DFT results

formula & case & method & remark & absolute IR intensity A per cell (E-field perpendicular to the surface) [km/mol] \\
\hline
otherwise H-covered Si(001)-2×1 & band of the antisymmetric Si-H stretch of SiH3 bonded to Ge (2 modes per cell) at the reacting site after the step SiH3Cl(g) → SiH3* + Cl* (at the two atoms of one dimer (bare Ge and bare Ge)), 2.4 nm² cell & r2SCAN+rVV10 & not checked against measurements; this method's intensities are noisy on Si and Ge, and weak ones by twofold or more; the product may have lower forms & 12 \\
OH-terminated α-Al2O3(0001) with 5.1 terminal OH nm⁻² and 5.1 bridging OH nm⁻² & band of the bend of OH bonded to three Al (the lower in wavenumber of 2 such; 7 modes per cell), 1.4 nm² surface cell & DFT-PBEsol & not checked against measurements & 10 \\